Calculated properties

## amorphous ternary oxide containing indium and gallium in a mole ratio of 1 to 1, O atom (of a hydroxyl; neighbours Ga at 1.89 Å (which has 4 O), In at 2.16 Å (5 O), In at 2.61 Å (6 O); H at 1.040 Å; 1.04 Å from the defect) at interstitial H (charge +1; as a hydroxyl; nearest metals Ga at 2.4 Å, Ga at 2.7 Å, In at 2.8 Å, In at 2.8 Å and In at 2.8 Å), 1 eV broadening, energy scale calibrated to ZnO's measured peak
r2SCAN with half a core hole results
remark: not checked against measurements; a learned potential made the glass
maximum cross-section σ_max of the 1st of 2 O K-edge absorption peaks: 0.78 Mb
oxygen K-edge photoabsorption cross section at peak 2 of 2: 1.32 Mb

## zincite (OZn), Li_Zn-Li_i, charge 0, atom: O with 2 Li at 1.95 to 1.96 Å and 3 Zn at 1.97 to 2.00 Å, 1.9 Å from the defect
HSE06 ΔSCF on r2SCAN geometries results
remark: such values missed their lab check
O 1s BE shift vs. pristine crystal: -0.15 eV

## Al at the Ir(111)/Ti(0001) coincidence interface, substituting on the most compressed Ir site, one solute atom per 1.02 nm², matched at 16:13 surface cells, rotated by 13.9°, Ti strained by 2.7% and 2.7%
r2SCAN results
remark: not checked against measurements; an idealized interface, with no sites tried inside the Ti; the interface's composition is only metastable; a lower structure may exist
energy change on moving the solute from a substitutional site in bulk Ir to the segregation site: 0.02 eV

## α-cristobalite SiO2(101) with 4.9 single silanols per nm², reaction O-Ga(NMe2)2* + H → O-Ga(NMe2)(NMeCH2)* + H2 (hydrogen abstraction by a radical; following O-H* + Ga(NMe2)3 → O-Ga(NMe2)2* + HNMe2; the grafted Ga is bonded to one O and one OH of the surface), 1.63 nm² cell
ωB97M-V//r2SCAN+rVV10 results
remark: not checked against measurements
activation energy from the adsorbed state: 0.10 eV
ETS relative to separated reactants: 0.25 eV
Ea,rev (from adsorbed products): 0.75 eV

## F adsorbed on clean ZrN(100), coverage 14.3 nm⁻², 0.84 nm² cell
r2SCAN+rVV10 results
remark: a rebuilt layer, which a real surface needn't reach; the slab may be too thin
mean net atomic charge (Bader) of added F with 2 Zr neighbours: -0.73 e
⟨d(F–Zr)⟩ for added F bonded to 2 Zr: 2.115 Å

## ZB InP, B_In-H_i, charge -1, C3v symmetry, local vibrational mode: the 2nd highest of 7 found about its light atoms, a bend or wag of H across its bond to B, 2-fold degenerate
r2SCAN results
remark: the defect has a further local mode, which wasn't calculated
mode kinetic energy fraction on the defect H: 0.97

## clean Si-Co-Si trilayer-terminated CoSi2(111), Ti atom (bonded to 4 Br, and to Co and 3 Si of the surface) of intact adsorbed TiBr4, coverage 0.91 per nm²
RPBE ΔSCF on r2SCAN+rVV10 geometries results
remark: not checked against measurements; partly dissociated, with a bond stretched by over 18%; at best metastable, as a reacted form is lower; less sure for a transition metal in a compound
XPS chemical shift of Ti 2p3/2 vs. Ti bonded to 4 Br in TiBr4(g) (adsorbate-free surface work function added): -3.69 eV

## substitutional Sc on the Rh site 0.8 Å below the Si-terminated (011) surface of MnP-type RhSi, axes b < a < c, Sc relaxes off the site
rev-vdW-DF2 results
remark: this method missed its lab check on pure metals
Sc-for-Rh substitution energy vs. solid scandium and rhodium: 0.57 eV
ΔE_seg (this site minus the equivalent site at 3.3 Å depth): -0.25 eV

## reactant adduct in the vapor-phase protolysis step PtCl2(CO)2 + H2O2 → Pt(OOH)Cl(CO)2 + HCl, singlet
PBE0-D3(BJ)//ωB97X-D3(BJ) results
remark: not checked against measurements
enthalpy relative to the separated reactants at 298 K: -26.0 kJ mol⁻¹

## amorphous multicomponent oxide with In, Ga and Zn cations in a mole ratio of 2:1:2, O atom (neighbours Ga at 1.85 Å (which has 4 O), Zn at 2.04 Å (3 O), In at 2.18 Å (5 O), Zn at 2.43 Å (5 O); 3.59 Å from the defect) at an O vacancy with one H 3.5 Å away (charge -1; as H on metal; the missing O was bonded to 2 In and 1 Zn; the metals nearest to the vacant site are In at 1.6 Å, Zn at 1.7 Å, Zn at 1.8 Å, In at 3.6 Å and Zn at 4.0 Å)
HSE06 ΔSCF on r2SCAN geometries results
remark: not checked against measurements; a learned potential made the glass; metals trap two of the electrons, and in HSE06 such forms are almost never as stable as charge +1; without the cell's charged background, about 0.2 eV higher per unit of positive charge
O 1s chemical shift in binding energy, referenced to the average of all O sites in the defect-free film: -0.05 eV

## WF6 adsorbed at the bare (001) face of monoclinic WO3, coverage 0.92 per nm², intact
r2SCAN+rVV10 results
net Bader charge of the adsorbate: 0.00 e
vacuum level shift upon adsorption: -0.54 eV

## LaCl3 (10-10) surface, reaction La(CF3COO)* + 2 Cl* → La vacancy + LaCl2(CF3COO)(g) at a top La atom (originally bonded to 8 Cl), 1.96 nm² cell
r2SCAN+rVV10 results
remark: not checked against measurements
energy cost of releasing the etch product from the surface into the gas phase: 5.06 eV